Computed values

- a-In–Ga–Zn–O with cation ratio In:Ga:Zn = 4:1:1, O atom (bonded to 3 In and 1 Zn; 2.81 Å from the defect) at an O vacancy (charge 0; the missing O was bonded to 2 In, 1 Ga and 1 Zn; nearest metals Zn at 1.7 Å, Ga at 2.0 Å, In at 2.4 Å, In at 2.6 Å and Ga at 3.2 Å): HSE06 on r2SCAN geometries (remark: such values missed their lab check; a learned potential made the glass) C_Q(¹⁷O) 4.98 MHz
- amorphous InGaZnO4 of low density (5.24 g/cm³), O atom (bonded to 1 In, 1 Ga and 1 Zn; 3.48 Å from the defect) at an O vacancy with one H 3.7 Å away (charge -1; as H on metal; the missing O was bonded to 1 In and 2 Zn; the metals nearest to the vacant site are In at 1.7 Å, Zn at 1.8 Å, Zn at 1.9 Å, Zn at 2.5 Å and Zn at 3.2 Å): LAK on r2SCAN geometries (remark: such values missed their lab check; a learned potential made the glass; metals trap two of the electrons, and in HSE06 such forms are almost never as stable as charge +1) C_Q(¹⁷O) 5.20 MHz
- a-Ga-Zn-O (cation ratio Ga:Zn = 1:5), O atom (bonded to 2 Ga and 2 Zn; 2.91 Å from the defect) at an O vacancy holding one H (charge +1; as H on metal; the missing O was bonded to 1 Ga and 2 Zn; nearest metals Ga at 1.8 Å, Zn at 1.9 Å, Zn at 2.4 Å, Zn at 3.3 Å and Zn at 3.6 Å): LAK on r2SCAN geometries (remark: such values missed their lab check; a learned potential made the glass) C_Q(¹⁷O) -2.31 MHz
- a-In-Ga-O (cation ratio In:Ga = 1:5), O atom (bonded to 1 In and 2 Ga; 3.82 Å from the defect) at interstitial H (charge -1; as H on metal; nearest metals Ga at 1.5 Å, Ga at 2.3 Å, Ga at 2.9 Å, Ga at 3.3 Å and In at 3.4 Å): LAK on r2SCAN geometries (remark: such values missed their lab check; a learned potential made the glass; usually not the lowest form at this charge) C_Q(¹⁷O) 5.67 MHz
- a-In-Zn-O (cation ratio In:Zn = 5:1), O atom (bonded to 3 In; 2.80 Å from the defect) at interstitial H (charge -1; as H on metal; nearest metals Zn at 1.8 Å, In at 2.0 Å, In at 3.3 Å, In at 3.3 Å and In at 3.4 Å): HSE06 on r2SCAN geometries (remark: such values missed their lab check; a learned potential made the glass; usually not the lowest form at this charge; the sign means little, as η is near 1) C_Q(¹⁷O) 4.69 MHz
- a-In-Zn-O (cation ratio In:Zn = 1:2), O atom (bonded to 3 In and 1 Zn; 3.06 Å from the defect) at an O vacancy holding two H (charge +2; as one H on metal and a hydroxyl; the missing O was bonded to 2 In and 2 Zn; nearest metals In at 2.1 Å, Zn at 2.1 Å, Zn at 2.4 Å, In at 2.8 Å and Zn at 3.0 Å): DFT-r2SCAN (remark: such values missed their lab check; a learned potential made the glass) C_Q(¹⁷O) -2.15 MHz, EFG asymmetry parameter η 0.60
- a-Ga-Zn-O (cation ratio Ga:Zn = 5:1), O atom (bonded to 3 Ga; 2.63 Å from the defect) at an O vacancy holding one H (charge +1; as H on metal; the missing O was bonded to 3 Ga; nearest metals Ga at 1.7 Å, Ga at 1.8 Å, Ga at 2.6 Å, Ga at 3.3 Å and Ga at 3.4 Å): DFT-r2SCAN (remark: such values missed their lab check; a learned potential made the glass; includes a lasting rearrangement of the glass) C_Q(¹⁷O) 5.71 MHz, EFG asymmetry parameter η 0.40
- a-In–Ga–Zn–O with cation ratio In:Ga:Zn = 3:1:1, O atom (neighbours Ga at 1.84 Å (which has 4 O), In at 2.12 Å (5 O), In at 2.13 Å (6 O), In at 2.47 Å (6 O); 2.4 Å from the defect) at an O vacancy holding one H (charge +1; as H on metal; the missing O was bonded to 3 In; nearest metals In at 2.0 Å, In at 2.1 Å, In at 2.3 Å, Zn at 2.8 Å and Ga at 3.3 Å): LAK on r2SCAN geometries (remark: such values missed their lab check; a learned potential made the glass; includes a lasting rearrangement of the glass; the sign means little, as η is near 1) C_Q(¹⁷O) -1.96 MHz, EFG asymmetry parameter η 0.95
- a-In–Ga–Zn–O with cation ratio In:Ga:Zn = 1:4:1, O atom (bonded to 1 In and 2 Ga; 2.72 Å from the defect) at an O vacancy holding one H (charge -1; as H on metal; the missing O was bonded to 1 In, 1 Ga and 1 Zn; nearest metals Zn at 2.2 Å, Ga at 2.2 Å, In at 2.5 Å, Ga at 2.8 Å and Zn at 3.1 Å): LAK on r2SCAN geometries (remark: such values missed their lab check; a learned potential made the glass; it may ionize in a larger cell; metals trap two of the electrons, and in HSE06 such forms are almost never as stable as charge +1) C_Q(¹⁷O) 4.44 MHz
- a-In–Ga–Zn–O with cation ratio In:Ga:Zn = 1:3:6, O atom (bonded to 1 Ga and 3 Zn; 3.45 Å from the defect) at interstitial H (charge -1; as a hydroxyl; nearest metals Zn at 2.6 Å, Zn at 2.7 Å, Zn at 2.9 Å, Ga at 3.0 Å and In at 3.2 Å): HSE06 on r2SCAN geometries (remark: such values missed their lab check; a learned potential made the glass; it may ionize in a larger cell; metals trap two of the electrons, and in HSE06 such forms are almost never as stable as charge +1) C_Q(¹⁷O) -1.91 MHz
- a-In-Zn-O (cation ratio In:Zn = 1:3), O atom (neighbours Zn at 1.89 Å (which has 3 O), Zn at 1.95 Å (4 O), Zn at 1.97 Å (5 O), In at 2.14 Å (5 O); 2.17 Å from the defect) at an O vacancy (charge 0; the missing O was bonded to 1 In and 3 Zn; nearest metals In at 1.7 Å, Zn at 1.8 Å, Zn at 2.1 Å, Zn at 2.5 Å and In at 3.3 Å): LAK on r2SCAN geometries (remark: such values missed their lab check; a learned potential made the glass; it may ionize in a larger cell) C_Q(¹⁷O) -1.99 MHz, EFG asymmetry parameter η 0.40
- a-Ga-Zn-O (cation ratio Ga:Zn = 2:1), O atom (of a hydroxyl; neighbours Ga at 1.88 Å (which has 5 O), Zn at 2.09 Å (5 O); H at 0.966 Å; 0.97 Å from the defect) at interstitial H (charge -1; as a hydroxyl; nearest metals Ga at 2.4 Å, Zn at 2.7 Å, Ga at 2.7 Å, Ga at 3.0 Å and Zn at 3.1 Å): LAK on r2SCAN geometries (remark: such values missed their lab check; a learned potential made the glass; metals trap two of the electrons) C_Q(¹⁷O) -7.06 MHz, EFG asymmetry parameter η 0.42
- a-In-Ga-O (cation ratio In:Ga = 3:1), O atom (bonded to 3 In at 2.06 to 2.14 Å), defect-free quenched configuration #7: HSE06 on r2SCAN geometries (remark: such values missed their lab check; a learned potential made the glass) C_Q(¹⁷O) 4.67 MHz
- amorphous Ga-Zn oxide (Ga:Zn = 1:1), O atom (bonded to 2 Ga and 1 Zn; 3.04 Å from the defect) at an O vacancy holding one H (charge -1; as H on metal; the missing O was bonded to 2 Ga and 1 Zn; nearest metals Ga at 1.2 Å, Ga at 1.8 Å, Zn at 2.1 Å, Ga at 3.4 Å and Ga at 3.7 Å): LAK on r2SCAN geometries (remark: such values missed their lab check; a learned potential made the glass; metals trap two of the electrons) C_Q(¹⁷O) 6.05 MHz
- a-In–Ga–Zn–O with cation ratio In:Ga:Zn = 2:1:2, O atom (neighbours Ga at 1.88 Å (which has 5 O), Zn at 2.04 Å (4 O), In at 2.18 Å (4 O), In at 2.25 Å (6 O); 2.43 Å from the defect) at an O vacancy (charge +2; the missing O was bonded to 2 In and 1 Zn; nearest metals In at 1.7 Å, In at 2.4 Å, Zn at 2.8 Å, Ga at 3.1 Å and Zn at 3.5 Å): HSE06 on r2SCAN geometries (remark: such values missed their lab check; a learned potential made the glass) C_Q(¹⁷O) 2.90 MHz, EFG asymmetry parameter η 0.43
- amorphous In-Ga-Zn oxide (In:Ga:Zn = 2:1:3), O atom (bonded to 1 In, 1 Ga and 2 Zn; 3.19 Å from the defect) at an O vacancy holding one H (charge +1; as H on metal; the missing O was bonded to 3 In and 1 Zn; nearest metals In at 2.0 Å, Zn at 2.3 Å, In at 2.4 Å, In at 2.5 Å and Zn at 2.8 Å): HSE06 on r2SCAN geometries (remark: such values missed their lab check; a learned potential made the glass; the sign means little, as η is near 1) C_Q(¹⁷O) 3.13 MHz
- a-In–Ga–Zn–O with cation ratio In:Ga:Zn = 5:1:6, O atom (bonded to 3 In and 1 Zn at 1.92 to 2.26 Å), defect-free quenched configuration #5: HSE06 on r2SCAN geometries (remark: such values missed their lab check; a learned potential made the glass) C_Q(¹⁷O) 2.58 MHz
- a-In–Ga–Zn–O with cation ratio In:Ga:Zn = 1:1:2, O atom (bonded to 1 In and 2 Zn; 3.88 Å from the defect) at an O vacancy with one H 3.4 Å away (charge -1; as H on metal; the missing O was bonded to 1 Ga and 3 Zn; the metals nearest to the vacant site are Zn at 1.5 Å, Ga at 1.6 Å, Zn at 2.8 Å, Zn at 3.3 Å and Zn at 3.4 Å): DFT-r2SCAN (remark: such values missed their lab check; a learned potential made the glass; metals trap two of the electrons, and in HSE06 such forms are almost never as stable as charge +1) C_Q(¹⁷O) 5.72 MHz, EFG asymmetry parameter η 0.23
- a-In–Ga–Zn–O with cation ratio In:Ga:Zn = 3:2:1, O atom (bonded to 3 In and 1 Zn; 2.82 Å from the defect) at interstitial H (charge +1; as a hydroxyl; nearest metals Ga at 2.5 Å, In at 2.6 Å, In at 2.8 Å, In at 3.1 Å and In at 3.3 Å): HSE06 on r2SCAN geometries (remark: such values missed their lab check; a learned potential made the glass) C_Q(¹⁷O) -2.67 MHz
- a-In-Zn-O (cation ratio In:Zn = 2:1), O atom (bonded to 2 In and 1 Zn; to 3 In and 1 Zn without the defect; 2.88 Å from the defect) at an O vacancy holding one H (charge +1; as H on metal; the missing O was bonded to 3 In; nearest metals In at 1.7 Å, In at 2.0 Å, In at 3.3 Å, Zn at 3.5 Å and In at 3.6 Å): DFT-r2SCAN (remark: such values missed their lab check; a learned potential made the glass; includes a lasting rearrangement of the glass) C_Q(¹⁷O) 2.85 MHz, EFG asymmetry parameter η 0.45
- a-In-Ga-O (cation ratio In:Ga = 1:2), O atom (bonded to 1 In and 2 Ga at 1.85 to 2.08 Å), defect-free quenched configuration #5: DFT-r2SCAN (remark: such values missed their lab check; a learned potential made the glass) C_Q(¹⁷O) 4.94 MHz, EFG asymmetry parameter η 0.40
- a-In–Ga–Zn–O with cation ratio In:Ga:Zn = 1:2:1, O atom (bonded to 1 In and 2 Ga; 3.83 Å from the defect) at an O vacancy (charge +2; the missing O was bonded to 2 Ga and 1 Zn; nearest metals Ga at 1.9 Å, Zn at 2.3 Å, Ga at 2.6 Å, Zn at 3.2 Å and Zn at 3.2 Å): LAK on r2SCAN geometries (remark: such values missed their lab check; a learned potential made the glass) C_Q(¹⁷O) 4.72 MHz
- a-In-Zn-O (cation ratio In:Zn = 1:1), O atom (bonded to 1 In and 3 Zn at 1.97 to 2.11 Å), defect-free quenched configuration #6: DFT-r2SCAN (remark: such values missed their lab check; a learned potential made the glass; the sign means little, as η is near 1) C_Q(¹⁷O) 2.37 MHz, EFG asymmetry parameter η 0.99
- a-In–Ga–Zn–O with cation ratio In:Ga:Zn = 2:3:1, O atom (bonded to 3 In and 1 Zn; 2.74 Å from the defect) at an O vacancy holding one H (charge +1; as H on metal; the missing O was bonded to 1 In, 1 Ga and 2 Zn; nearest metals Zn at 1.9 Å, Zn at 2.0 Å, Ga at 2.1 Å, In at 2.4 Å and In at 3.3 Å): DFT-r2SCAN (remark: such values missed their lab check; a learned potential made the glass) C_Q(¹⁷O) 1.48 MHz, EFG asymmetry parameter η 0.75
- amorphous In2O3, O atom (bonded to 4 In; 3.95 Å from the defect) at an O vacancy holding two H (charge +2; as one H on metal and a hydroxyl; the missing O was bonded to 4 In; nearest metals In at 2.1 Å, In at 2.1 Å, In at 2.4 Å, In at 2.6 Å and In at 3.5 Å): DFT-r2SCAN (remark: such values missed their lab check; a learned potential made the glass) C_Q(¹⁷O) 2.63 MHz, EFG asymmetry parameter η 0.48
- amorphous In-Ga-Zn oxide (In:Ga:Zn = 1:1:4), O atom (bonded to 2 Ga and 1 Zn; 3.18 Å from the defect) at an O vacancy (charge 0; the missing O was bonded to 1 Ga and 2 Zn; nearest metals Ga at 1.5 Å, Zn at 1.7 Å, Zn at 2.2 Å, Zn at 3.1 Å and Zn at 3.2 Å): LAK on r2SCAN geometries (remark: such values missed their lab check; a learned potential made the glass) C_Q(¹⁷O) 3.01 MHz
- a-In-Ga-O (cation ratio In:Ga = 2:1), O atom (bonded to 4 In; 3.46 Å from the defect) at interstitial H (charge -1; as a hydroxyl; nearest metals In at 2.4 Å, Ga at 2.4 Å, In at 2.6 Å, In at 2.6 Å and In at 3.1 Å): DFT-r2SCAN (remark: such values missed their lab check; a learned potential made the glass; metals trap two of the electrons, and in HSE06 such forms are almost never as stable as charge +1; includes a lasting rearrangement of the glass) C_Q(¹⁷O) 3.11 MHz, EFG asymmetry parameter η 0.46
- a-In-Ga-O (cation ratio In:Ga = 1:1), O atom (bonded to 2 In and 1 Ga; 3.36 Å from the defect) at an O vacancy (charge +2; the missing O was bonded to 3 In and 1 Ga; nearest metals In at 2.3 Å, Ga at 2.4 Å, In at 2.6 Å, In at 2.8 Å and In at 3.8 Å): HSE06 on r2SCAN geometries (remark: such values missed their lab check; a learned potential made the glass) C_Q(¹⁷O) 3.48 MHz
- amorphous Ga2O3, O atom (bonded to 3 Ga; 2.84 Å from the defect) at an O vacancy holding one H (charge +1; as H on metal; the missing O was bonded to 3 Ga; nearest metals Ga at 1.9 Å, Ga at 2.1 Å, Ga at 2.1 Å, Ga at 3.0 Å and Ga at 3.2 Å): LAK on r2SCAN geometries (remark: such values missed their lab check; a learned potential made the glass) C_Q(¹⁷O) 5.24 MHz
- a-In–Ga–Zn–O with cation ratio In:Ga:Zn = 1:3:2, O atom (bonded to 2 In, 1 Ga and 1 Zn; 3.53 Å from the defect) at an O vacancy (charge +2; the missing O was bonded to 2 In and 1 Ga; nearest metals In at 2.2 Å, Ga at 2.8 Å, In at 3.0 Å, Zn at 3.2 Å and Ga at 3.3 Å): DFT-r2SCAN (remark: such values missed their lab check; a learned potential made the glass) C_Q(¹⁷O) -3.27 MHz, EFG asymmetry parameter η 0.85